DFT results

- interface of Ba0.5Pb0.5SnO3 with La0.5Bi0.5In0.25Lu0.75O3 on SrZrO3(001): a dielectric-dependent hybrid + spin-orbit coupling valence-band offset (Ba0.5Pb0.5SnO3 minus La0.5Bi0.5In0.25Lu0.75O3) -0.881 eV, theoretical band gap of Ba0.5Pb0.5SnO3 3.02 eV, theoretical band gap of La0.5Bi0.5In0.25Lu0.75O3 4.02 eV
- interface of ZnCdS (Zn fraction 0.1875) with AlGaAs (Al fraction 0.1875) on Al0.1875Ga0.8125As(110): HSE06 + spin-orbit coupling valence-band offset (Zn0.1875Cd0.8125S minus Al0.1875Ga0.8125As) -1.35 eV, theoretical band gap of Zn0.1875Cd0.8125S 2.23 eV, theoretical band gap of Al0.1875Ga0.8125As 1.53 eV
- interface of GaAs with ZnCdSe (Zn fraction 0.8125) on Ge(110): HSE06 + spin-orbit coupling valence-band offset (GaAs minus Zn0.8125Cd0.1875Se) 0.845 eV, theoretical band gap of GaAs 1.31 eV, theoretical band gap of Zn0.8125Cd0.1875Se 2.07 eV
- interface of AlGaN (Al fraction 0.4375) with AlGaN (Al fraction 0.5625) on GaN(0001): HSE06 + spin-orbit coupling (remark: this method failed a lab check: barrier for holes) valence-band offset (Al0.4375Ga0.5625N minus Al0.5625Ga0.4375N) 0.0484 eV
- interface of PbZr0.25Ge0.75O3 with CaHfO3 on AgNbO3(001): a dielectric-dependent hybrid + spin-orbit coupling valence-band offset (PbZr0.25Ge0.75O3 minus CaHfO3) 0.980 eV, theoretical band gap of PbZr0.25Ge0.75O3 3.25 eV, theoretical band gap of CaHfO3 6.72 eV
- interface of β-(Al0.25Ga0.75)2O3 with β-(Al0.375Ga0.625)2O3 on β-Ga2O3(−201): a dielectric-dependent hybrid + spin-orbit coupling (remark: this method failed a lab check: barrier for holes) valence-band offset (β-(Al0.25Ga0.75)2O3 minus β-(Al0.375Ga0.625)2O3) 0.0866 eV
- β-AlGaO3/β-Al1.5Ga0.5O3 on β-Al0.5Ga1.5O3(001): a dielectric-dependent hybrid + spin-orbit coupling (remark: this method failed a lab check: barrier for holes) valence-band offset (β-AlGaO3 minus β-Al1.5Ga0.5O3) 0.213 eV
- interface of Sr0.5Pb0.5TiO3 with SrHfO3 on KTaO3(001): a dielectric-dependent hybrid + spin-orbit coupling valence-band offset (Sr0.5Pb0.5TiO3 minus SrHfO3) 1.40 eV, theoretical band gap of Sr0.5Pb0.5TiO3 2.62 eV, theoretical band gap of SrHfO3 6.31 eV
- interface of KTaO3 with KTa0.25Sb0.75O3 on NaTaO3(001): a dielectric-dependent hybrid + spin-orbit coupling valence-band offset (KTaO3 minus KTa0.25Sb0.75O3) 0.384 eV, theoretical band gap of KTaO3 3.87 eV, theoretical band gap of KTa0.25Sb0.75O3 3.73 eV
- β-Al0.25In0.5Ga1.25O3/β-AlIn0.5Ga0.5O3 on β-Al0.25In0.5Ga1.25O3(001): a dielectric-dependent hybrid + spin-orbit coupling (remark: this method failed a lab check: barrier for holes) valence-band offset (β-Al0.25In0.5Ga1.25O3 minus β-AlIn0.5Ga0.5O3) 0.257 eV
- interface of InAlN (In fraction 0.125) with In0.125Al0.75Ga0.125N on In0.125Al0.75Ga0.125N(0001): HSE06 + spin-orbit coupling (remark: this method failed a lab check: barrier for holes) valence-band offset (In0.125Al0.875N minus In0.125Al0.75Ga0.125N) -0.102 eV
- interface of InGaN (In fraction 0.25) with In0.0625Al0.3125Ga0.625N on Al0.0625Ga0.9375N(10−10): HSE06 + spin-orbit coupling (remark: this method failed a lab check: barrier for holes) valence-band offset (In0.25Ga0.75N minus In0.0625Al0.3125Ga0.625N) 0.261 eV